compound; space group; system; functional; remark; result
In7GeIrO8; F-43m, cubic; fluorine at the oxygen position, crystallographic site 16e, x/a = 0.6, y/b = 0.6, z/c = 0.6; HSE06; -; "transition level above valence band (+1/0) 1.38 eV; transition level below conduction band (+1/0) 0.00 eV"
In4As3P; P-43m; interstitial H; r²SCAN+rVV10 with HSE06 band edges; -; "transition level above valence band (+1/0) 0.65 eV; transition level below conduction band (+1/0) 0.00 eV"
Sr6CaZrB6O18; R-3, rhombohedral; nitrogen at the oxygen position, Wyckoff position 18f (0.04, 0.16, 0.38); HSE06; -; "transition level above valence band (+1/0) 0.82 eV; transition level below conduction band (+1/0) 5.26 eV; transition level above valence band (0/-1) 2.20 eV; transition level below conduction band (0/-1) 3.88 eV"
4H-silicon carbide; -; defect pair of chlorine at the carbon position and nitrogen at the carbon position; HSE06; Cl_C–N_C(+4) may not be converged; "transition level above valence band (+4/+3) 1.28 eV; transition level below conduction band (+4/+3) 1.86 eV"
BiSb3O9; P21/m, monoclinic; nitrogen at the oxygen position, 4f site at (0.27, 0.54, 0.47); r²SCAN with HSE06 band edges; -; "transition level above valence band (0/-1) 1.11 eV; transition level below conduction band (0/-1) 2.57 eV"
zinc-blende SiGe; F-43m; P on Si's site next to a vacancy of Si, an ordered alloy; r2SCAN; "P_Si–v_Si(+1) can rearrange into a lower defect; P_Si–v_Si can rearrange into a lower defect; at or just beyond a band edge in HSE06"; transition level above valence band (+2/+1) -0.23 eV
monoclinic zirconia; P21/c, monoclinic; defect pair of calcium at the zirconium position and an oxygen vacancy defect; PBE0; -; "transition level above valence band (0/-1) 4.62 eV; transition level above valence band (-1/-2) 5.23 eV"
AgCoO2; P63/mmc; N on O's site, site 4f at 1/3 2/3 0.16; HSE06; -; "transition level above valence band (0/-1) 1.04 eV; transition level below conduction band (0/-1) 1.72 eV"
WSrBa2O6; C2/m, monoclinic; oxygen vacancy defect, 8j site at (0.04, 0.27, 0.32); r²SCAN with HSE06 band edges; further charges may be stable; "transition level above valence band (+2/+1) 3.44 eV; transition level below conduction band (+2/+1) 0.86 eV"
C20H10BF2N3S4; P-1; F vacancy, site 2i at 0.4 0.78 0.13; HSE06; -; "transition level above valence band (+1/0) 0.57 eV; transition level below conduction band (+1/0) 1.82 eV"
GaHg2CuS4; I-4, tetragonal; sulfur vacancy defect; r²SCAN with HSE06 band edges; further charges may be stable; "transition level above valence band (+2/0) 0.37 eV; transition level below conduction band (+2/0) 0.61 eV"
Hf3Ba4O10; I4/mmm, tetragonal; barium vacancy defect, crystallographic site 4e, x/a = 0, y/b = 0, z/c = 0.3; r²SCAN with HSE06 band edges; further charges may be stable; "transition level above valence band (+2/-1) 0.18 eV; transition level below conduction band (+2/-1) 5.01 eV; transition level above valence band (-1/-2) 0.86 eV; transition level below conduction band (-1/-2) 4.32 eV"
Rb4Th2P6Se18; P-1, triclinic; phosphorus vacancy defect, Wyckoff 2i, at 0.22 0.09 0.85 in direct coordinates; r²SCAN+rVV10 with HSE06 band edges; further charges may be stable; "transition level above valence band (+1/-1) 1.20 eV; transition level below conduction band (+1/-1) 1.14 eV"
palladium iodate; Pbca, orthorhombic; interstitial hydrogen atom; r²SCAN+rVV10 with HSE06 band edges; -; "transition level above valence band (+1/-1) 1.91 eV; transition level below conduction band (+1/-1) 0.94 eV"
MgO; Fm-3m; O vacancy; DD-RSH-CAM; further charges may be stable; "transition level above valence band (+2/+1) 3.93 eV; transition level below conduction band (+2/+1) 4.64 eV; transition level above valence band (+1/0) 5.19 eV; transition level below conduction band (+1/0) 3.38 eV"
2H-tungsten diselenide; -; defect pair of rhenium at the tungsten position and a tungsten vacancy defect; HSE06; -; "transition level above valence band (0/-1) 0.49 eV; transition level below conduction band (0/-1) 0.95 eV; transition level above valence band (-1/-2) 0.99 eV; transition level below conduction band (-1/-2) 0.46 eV"